First-principles data

Q: What does r²SCAN give for F-covered hcp Ru(10-10), coverage of one F atom per surface cell (termination whose next layer down is at a depth of 0.78 Å, surface supercell area 92 Å²)?
A: The mean Ru-F bond length between added atoms and the substrate is 2.11 Å.